According to transition-state theory on HSE06-D3(BJ)//r2SCAN+rVV10, the reaction O-H* + MoCl5 → O-MoCl4* + HCl at a full inhibitor layer of acetic acid (bound by AcOH + OH* → C2H3O2* + H2O; 0.7 per nm²) on methylated a-SiO2 (SiOCH model) with 2.8 Si-CH3 and 1.4 OH per nm² (supercell area 1.45 nm², p_gas = 10 Pa) (remark: not checked against measurements; one patch of a glass that a learned potential made; the slab may have a lower form; with estimated vibrations) has a log10 of the rate constant of the reaction from the adsorbed state in s⁻¹ (400 °C) of -4.2.